According to binary-encounter-Bethe (BEB) theory on G0W0 levels//ωB97X-D3(BJ), gaseous Mg(EtCp)(OH) (name: (ethylcyclopentadienyl)(hydroxo)magnesium) (remark: not checked against measurements) has an electron-impact total ionization cross section (TICS) at 10 eV of 0.482 Å², an electron-impact total ionization cross section (TICS) at 12 eV of 1.49 Å², an electron-impact total ionization cross section (TICS) at 15 eV of 3.86 Å², an electron-impact total ionization cross section (TICS) at 20 eV of 8.71 Å², an electron-impact total ionization cross section (TICS) at 30 eV of 15.7 Å² and an electron-impact total ionization cross section (TICS) at 50 eV of 21.2 Å².